Calculated properties

Formula	Symmetry	Case	Theory	Remark	Result
orthorhombic OsB2	Pmmn	neutral Os vacancy, 24-atom cell	GGA-PBE	-	density of states within about 0.4 eV of the Fermi energy 0.244 states/eV per atom
Si₄GeC₃	No. 215	P_C center, 1-in-12 replacement	rSCAN	-	density of states within about 0.4 eV of the Fermi energy 0.044 states/eV per atom
TiTaNb₂N₄	No. 156	V_N (q = 0) center (next to 3 Nb and 3 Ta), periodic cell with 32 atoms	rev-vdW-DF2	-	density of states within about 0.4 eV of the Fermi energy 0.381 states/eV per atom
GaBPAs	P3m1	-	r²SCAN	-	density of states within about 0.4 eV of the Fermi energy 0.062 states/eV per atom
FeCo3	Fm-3m	-	GGA-PBE	-	density of states within about 0.4 eV of the Fermi energy 1.246 states/eV per atom; spin polarization near EF -75.14 %; maximum atom-resolved spin moment 2.646 Bohr magnetons; ΔE_mix vs. Im3̄m Fe and Im3̄m Co -36.73 meV per atom
NbSnS2Se2	P3m1	neutral Sn-on-Se antisite (next to 3 Nb), 24-atom cell	PBE+D3(BJ)	-	density of states within about 0.4 eV of the Fermi energy 0.407 states/eV per atom
Zr₃O	No. 182	N_O center, 1-in-6 replacement	GGA-PBEsol	-	density of states within about 0.4 eV of the Fermi energy 0.712 states/eV per atom
Mo₂CuNiAl₈	No. 123	-	r²SCAN	-	density of states within about 0.4 eV of the Fermi energy 0.179 states/eV per atom; largest normal-mode wavenumber at the simulation cell's Brillouin-zone center 426.7 1/cm; formation energy referenced to the I4/mmm phases of MoCuAl₄ and MoNiAl₄ -16.05 meV per atom
Ni	-	Mn_Ni center, 1-in-27 replacement	GGA-PBE	-	density of states within about 0.4 eV of the Fermi energy 1.444 states/eV per atom; spin polarization near EF -61.67 %; total magnetic moment per cell 20.21 Bohr magnetons; maximum atom-resolved spin moment 3.096 Bohr magnetons
Ta2W2GeSi7	Cm	neutral N interstitial, 36-atom cell	GGA-PBE	-	density of states within about 0.4 eV of the Fermi energy 0.255 states/eV per atom
Mo₃ReS₆Se₂	No. 8	Cl_S center (site 1 of 6), x_Cl = 8.33%	GFN1-xTB (tight binding)	doubtful: it relaxed to a cell whose proportions differ from the given one's by over 8%	density of states within about 0.4 eV of the Fermi energy 0.230 states/eV per atom
Ga2AsSb	R3m	Si substituting for Ga (next to 3 As and 1 Sb), 25% Si	GGA-PBEsol	doubtful	density of states within about 0.4 eV of the Fermi energy 0.160 states/eV per atom
stannite-type Cu₂MnSnS₄	-	Pd_Cu center, x_Pd = 25%	GGA-PBEsol	-	density of states within about 0.4 eV of the Fermi energy 0.327 states/eV per atom; spin polarization near EF 33.99 %; total magnetic moment per cell 8.365 Bohr magnetons; maximum atom-resolved spin moment 3.757 Bohr magnetons
delta-AuSn	No. 194	Sb_Sn center, 1-in-16 replacement	BLYP	-	density of states within about 0.4 eV of the Fermi energy 0.352 states/eV per atom
TaWTe₄	No. 187	Ta_W (q = 0) center, periodic cell with 24 atoms	WC	doubtful	density of states within about 0.4 eV of the Fermi energy 0.593 states/eV per atom
InGaB₆N₄P₄	No. 8	-	GGA-PBE	-	density of states within about 0.4 eV of the Fermi energy 0.108 states/eV per atom
NiB	No. 63	Nᵢ (q = 0) center, periodic cell with 24 atoms	rev-vdW-DF2	-	density of states within about 0.4 eV of the Fermi energy 0.349 states/eV per atom
La₂Sb	No. 139	Ge_Sb center, doped with 10% germanium and biaxially strained by +1.6% in the (001) plane	GGA-PBEsol	-	density of states within about 0.4 eV of the Fermi energy 1.192 states/eV per atom
SrPd2Ge2	I4/mmm	-	GGA-PBEsol	-	density of states within about 0.4 eV of the Fermi energy 0.532 states/eV per atom
ordered W₀.₅Mo₀.₅Al₅	No. 149	V_Al (q = 0) center (site 5 of 5), periodic cell with 36 atoms	GGA-PBE	doubtful: the average over energy may be far from the value at the Fermi level itself, and can even change the other way	density of states within about 0.4 eV of the Fermi energy 0.273 states/eV per atom
WVN₂	No. 194	Vac_N (q = 0) center, periodic cell with 32 atoms	GGA-PBE	-	density of states within about 0.4 eV of the Fermi energy 0.367 states/eV per atom
Fe3CoNi2	P4/mmm	Ru substituting for Fe (next to 4 Fe and 8 Ni), under +1% of biaxial strain in the (001) plane, 8.33% Ru	GGA-PBE	-	density of states within about 0.4 eV of the Fermi energy 1.043 states/eV per atom; spin polarization near EF -39.06 %; total magnetic moment per cell 41.01 Bohr magnetons; maximum atom-resolved spin moment 2.790 Bohr magnetons
Ti₃Rh₅	No. 55	Hf_Ti center (12-fold site), x_Hf = 8.33%	GGA-PBE	-	density of states within about 0.4 eV of the Fermi energy 0.534 states/eV per atom
Nb	-	-	GGA-PBEsol	-	density of states within about 0.4 eV of the Fermi energy 1.341 states/eV per atom
TiTaNbC₃	No. 107	Ti_Nb (q = 0) center, periodic cell with 30 atoms	r²SCAN	-	density of states within about 0.4 eV of the Fermi energy 0.305 states/eV per atom
CoNi₂S₄	No. 141	-	GGA-PBEsol	-	density of states within about 0.4 eV of the Fermi energy 0.510 states/eV per atom
rock-salt VC	Fm-3m	P substituting for C, 1 in 16	PW91	-	density of states within about 0.4 eV of the Fermi energy 0.529 states/eV per atom
GaBSb₂	No. 160	-	GGA-PBE	-	density of states within about 0.4 eV of the Fermi energy 0.073 states/eV per atom
TaNb2N3	Pmn21	-	r²SCAN	-	density of states within about 0.4 eV of the Fermi energy 0.079 states/eV per atom
P	No. 64	As_P center, 1-in-24 replacement	PBEsol+D3(BJ)	-	density of states within about 0.4 eV of the Fermi energy 0.090 states/eV per atom
RuNiAgAl₂	No. 107	Al_Ag (q = 0) center, periodic cell with 25 atoms	r²SCAN	-	density of states within about 0.4 eV of the Fermi energy 0.412 states/eV per atom
CaFe₂PAs	No. 107	As_P (q = 0) center, periodic cell with 25 atoms	LDA	-	density of states within about 0.4 eV of the Fermi energy 0.565 states/eV per atom